With DFT-PBEsol, we obtain for HfO₅W in Pmn2₁ (-1.5% [100] uniaxial strain, lateral dimensions fixed) a theoretical energy band gap of 0.86 eV.
Calculations on I₂Te in P4₂/mnm with DFT (LDA) yield a theoretical energy band gap of 0.65 eV.
With GW (G0W0 from PBEsol), we obtain for antifluorite Li₂Te in Fm3̄m (P = 4 GPa) a theoretical energy band gap of 3.36 eV.
With HSE06@PBE, we obtain for K₂S in Pnma (at the lattice parameters of Rb₂S) a theoretical energy band gap of 2.99 eV.
With AM05, we obtain for W3Ru3AlSi2 in P-62m (at 8 GPa) a theoretical energy band gap of 0.00 eV.
Calculations on CdZnO2 in Pmc21 (+2.25% biaxial strain in the (010) plane, other dimensions held) with DFT-PBEsol yield a theoretical energy band gap of 0.00 eV.
Calculations on BaCaO₆Sn₂ in P4/mmm (at the lattice parameters of BaCaTi₂O₆) with DFT-r2SCAN yield a theoretical energy band gap of 3.65 eV.
Calculations on Zn2SSe in P3m1 with DFT-PBEsol yield a theoretical energy band gap of 1.43 eV.